| formula | space group | method | heat of formation [eV atom⁻¹] | measured |
|---|---|---|---|---|
| AgAsSe2 | C2/c, #15 | r²SCAN+rVV10 | -0.14 | AgAsSe2 (phase not stated): formation enthalpy -54.4 kJ/mol (298 K, EMF) |
| LaAl3O6 (lanthanum aluminum oxide) | C2/c, #15 | HSE | -3.21 | - |